Simulation summary

crystal  symmetry  system  method  direction-averaged surface stress (tensile positive) [N/m]
Ti$_3$Te(110)  I$\bar{4}$  terminated by Ti over Ti and Ti  r2SCAN  0.0